DFT results

crystal; symmetry; system; functional; result
KBaHfTaO6; No. 216; -; r2SCAN; volume 13.7 Å³ per atom
MgNbB4; No. 191; -; r2SCAN; "phonon-limited resistivity at 300 K along the best direction in r2SCAN 13.92 μΩ cm; ratio of the highest to the lowest resistivity by direction in r2SCAN 1.61; phonon-limited resistivity at 77 K by Ziman's formula in r2SCAN 0.86 μΩ cm; rise of the phonon-limited resistivity with temperature at 300 K in r2SCAN 0.512 % per K; Drude lifetime of the electrons at 300 K in r2SCAN 10.0 fs; plasma energy in r2SCAN 5.54 eV"
SnMo2O8; P21/c; -; vdW-DF3-opt2; net magnetic moment 0.00 μB per atom
CaTiVCo2Sb3; No. 156; temperature: 300; r2SCAN; "lattice thermal conductivity in its best direction at 300 K by the Boltzmann equation in r2SCAN 8.89 W/(m K); mean lattice thermal conductivity with one isotope of each element at 300 K by the Boltzmann equation in r2SCAN 7.42 W/(m K); share of the heat-carrying phonons' scattering that is by four-phonon collisions at 300 K by the Boltzmann equation in r2SCAN 4.5 %; free path beyond which half of the heat is carried at 300 K by the Boltzmann equation in r2SCAN 50.6 nm; lattice thermal conductivity along a at 300 K by the Boltzmann equation in r2SCAN 8.89 W/(m K); lattice thermal conductivity along b at 300 K by the Boltzmann equation in r2SCAN 8.89 W/(m K)"
MgZn3GaAsSe4; No. 160; start: r²SCAN, carriers: electrons; G0W0@r2SCAN; "electron mass by G0W0, in the lightest direction 0.11 mₑ; electron mass by G0W0, in the heaviest direction 0.17 mₑ; assured density-of-states mass of the electrons by G0W0 0.12 mₑ; complexity factor of the electrons by G0W0 1; assured complexity factor of the electrons by G0W0 1"
KAuS; No. 63; -; r2SCAN; "density 5.38 g/cm³; energy above competing phases -20 meV/atom; cohesive energy 3.29 eV/atom"
BiIrSe3; No. 62; temperature: 600, bands: hse06, carriers: electrons, doping: 19; strained cells' levels (r2SCAN, without spin-orbit coupling); electrons' deformation potential 2.5 eV
Sr6YFe(BO3)6; R-3; -; r2SCAN+U; "free path beyond which half of the heat is carried at 300 K by the Boltzmann equation in r2SCAN+U 18.4 nm; share of the heat-carrying phonons' scattering that is by four-phonon collisions at 300 K by the Boltzmann equation in r2SCAN+U 8.9 %"